Calculated properties

stibnite Sb$_2$S$_3$ (Pnma, #62), -1.5% biaxial strain in the (100) plane by HSE06+D3(BJ) -> calculated band gap E$_g$ 1.82 eV [measured: unstrained Sb2S3 (orthorhombic, Pnma): band gap = 1.72 eV (298 K, direct)]
HfCuF$_6$ (R$\bar{3}$, #148) by PBEsol+DMFT -> largest lasting magnetic moment of any d shell in the paramagnetic regime 0.960 μB, maximum equal-time d-shell moment 0.981 μB
Pb3SnSe2Te2 (P4/mmm), +0.75% uniaxial strain along [110] by BLYP -> volume 35.4 Å3/atom
C$_8$H$_{14}$O$_4$ (P1, #1), +1% biaxial strain in the (010) plane by rVV10 (remark: doubtful) -> reciprocal of the direction-averaged inverse hole effective mass 4.612 m_0
UAu2Si2 (P4/nmm) by mBEEF (remark: not the ground state) -> total magnetic moment per atom 0.55 μ_B/atom
LiFeF$_6$ (R$\bar{3}$, #148) by DFT-r2SCAN -> total magnetic moment per atom 0.38 μ_B/atom
CO$_2$ (P4$_2$/mnm, #136), at 2 GPa by HSE06+D3 (remark: doubtful: two programs disagree under rVV10) -> reciprocal of the direction-averaged inverse hole effective mass 2.522 m_0
In$_5$Ga$_2$N$_7$ (R3m, #160) by SG4 -> C44 47.83 GPa, Poisson's ratio (Voigt–Reuss–Hill average) 0.326, calculated Vickers hardness (empirical relation) 8.580 GPa, aggregate compressional wave velocity V$_P$ 5.716 km s⁻¹, transverse elastic wave velocity in the polycrystal 2.904 km s⁻¹, Debye characteristic temperature from elastic data 399.3 K